Calculated properties

HgPb2I3Cl [Cm]
functional: PBEsol
effective mass of electrons: 0.35 m_0

Cd4SSe2Te [P-4m2]
functional: LDA
effective mass of electrons: 0.04 m_0

AlB4N5 [I-4m2]
functional: LAK
effective mass of electrons: 0.51 m_0

CsScSe2 [R3m]
functional: LDA
effective mass of electrons: 0.66 m_0

Li2SrBr4 [C2/m]
functional: r2SCAN+D3(BJ)-ATM
effective mass of electrons: 0.37 m_0

Rb4OBrI [I4mm]
functional: r2SCAN
effective mass of electrons: 0.38 m_0

BTeF [P3m1]
functional: r2SCAN+rVV10
remark: doubtful
effective mass of electrons: 0.36 m_0

Cs2Na3LiAs2 [Pm]
functional: LDA
effective mass of electrons: 0.11 m_0

NaZnP [P6_3/mmc]
functional: PBEsol
effective mass of electrons: 0.13 m_0

SnSi9 [Imm2]
functional: HSE12
remark: doubtful
effective mass of electrons: 0.27 m_0

B7N5P2 [I-4m2]
functional: PBEsol
effective mass of electrons: 0.81 m_0

SrGeCl6 [Fm-3m]
functional: BEEF-vdW
effective mass of electrons: 0.52 m_0

La2YLuO6 [P2_1/c]
functional: r2SCAN+D3(BJ)-ATM
effective mass of electrons: 2.23 m_0

K2RuZnC6N6 [Fm-3m]
functional: TASK
effective mass of electrons: 1.39 m_0

ZrSi2C3 [Imm2]
functional: HSE06
effective mass of electrons: 0.34 m_0

Sr4SnPbO8 [C2/m]
functional: SG4
effective mass of electrons: 0.50 m_0

BaCa3Se4 [P4/mmm]
functional: PBEsol
effective mass of electrons: 0.39 m_0

InGaI6 [C2]
functional: r2SCAN+D3(BJ)
effective mass of electrons: 0.92 m_0

MoW3O12 [P1]
functional: PBEsol
remark: doubtful
effective mass of electrons: 0.55 m_0

Cs2Ag2ThS4 [C2/m]
functional: rev-vdW-DF2
effective mass of electrons: 0.55 m_0

Ba4Te3O [Pm-3m]
functional: TPSS
effective mass of electrons: 0.38 m_0

InPS3 [C2/m]
functional: rVV10
effective mass of electrons: 0.48 m_0

Ag2ZnPbSe4 [I-4]
functional: HSE06
effective mass of electrons: 0.05 m_0

BaSr5SO3Te2 [Cm]
functional: GAM
remark: doubtful
effective mass of electrons: 0.82 m_0